r²SCAN+rVV10 predicts that tetragonal CaAl₂Se₄ in #97 has an electron density of states mass of 0.75 m_e, an effective density of conduction states at 300 K of 1.6e+19 per cm³, a distance to the next conduction band of 0.93 eV, a hole mass of 0.86 m_e, a hole density of states mass of 2.0 m_e and an effective density of valence states at 300 K of 7e+19 per cm³. r²SCAN+rVV10 gives C16H28Mg3N2O24 in P-1 an electron density of states mass of 9.9 m_e, an effective density of conduction states at 300 K of 7.8e+20 per cm³, a distance to the next conduction band of 0.08 eV, a hole mass of 23 m_e, a hole density of states mass of 13 m_e and an effective density of valence states at 300 K of 1.1e+21 per cm³.